Crystal & System & Method & Remark & Result \\
\hline
H_i close to the Si(111)–Si$_3$N$_4$ boundary & 0.1 Å into the amorphous Si3N4 from interface 2, bonded to 1 N at charge +1, bonded to 1 Si at charge -1 & HISS & one site in one model; the same calculation in HSE06 missed its lab check & transition level above valence band of Si (+1/0) 0.68 eV; transition level above valence band of Si (0/-1) 1.01 eV \\
interstitial H near the interface of Si2N2O on Si(001) & 1.3 Å into the Si from interface 2, bonded to 2 Si at charge +1, bonded to 1 Si at charge -1 & HISS & one site in one model; a metastable level in HSE06; the same calculation in HSE06 missed its lab check & transition level above valence band of Si (+1/0) 1.02 eV; transition level above valence band of Si (0/-1) 0.98 eV \\
near-interface Si vacancy in SiO$_2$/Si(111) & 4.7 Å into the Si from interface 2, at a site bonded to 4 Si & TASK & one site in one model; the same calculation in HSE06 missed its lab check & transition level above valence band of Si (0/-1) 0.73 eV \\
O vacancy with added 2 H near the interface of HfO2/SiO2 on Si(001) & 0.1 Å into the amorphous SiO2 from interface 1, the upper (001) face of Si against SiO2 & HSE & one site in one model; a metastable level; the passivant doesn't stay bonded at the defect; this method missed its lab check & transition level above valence band of Si (+2/+1) 0.09 eV \\
V_O near the interfaces of a ZrO$_2$/SiO$_2$ bilayer on Si(001) & 0.4 Å into the amorphous SiO2 from interface 3, the second interface of SiO2 with ZrO2, at a site bonded to 1 Si + 2 Zr & HSE & one site in one model; one charge is only metastable; this method missed its lab check & transition level above valence band of Si (+2/0) -0.11 eV; transition level below conduction band of Si (+2/0) 1.23 eV; transition level above valence band of amorphous ZrO2 (+2/0) 3.19 eV; transition level below conduction band of amorphous ZrO2 (+2/0) 1.87 eV; transition level above valence band of amorphous SiO2 (+2/0) 3.74 eV; transition level below conduction band of amorphous SiO2 (+2/0) 3.74 eV \\